Calculated properties

LiCoMnO4 (lithium cobalt manganese oxide) (Imma) (element: Li) was studied in r²SCAN+U, where its mean binding energy of the Li equals 5.10 eV, its mean voltage for removing all the Li equals 5.10 V, its swelling with the Li, against the emptied crystal equals 2.5 %, its energy above rivals with all the Li removed equals 152 meV per atom and its mean voltage of taking out all its Li equals 5.10 V.